monocation [Cu(C$_6$H$_5$N$_3$)$_2$(H$_2$O)$_2$]⁺ in water solution, tetrahedral, singlet, ligand bound by 2 ring N, protonated at ring N ×2; ligand, in any protonation state: benzotriazole / B3LYP-D4/C-PCM with 12 explicit outer waters / mean bond length from Cu to the ligand's ring N 1.995 Å / mean bond length from Cu to water 2.231 Å / number of hydrogen bonds donated to the outer waters 5 / number of hydrogen bonds accepted from the outer waters 3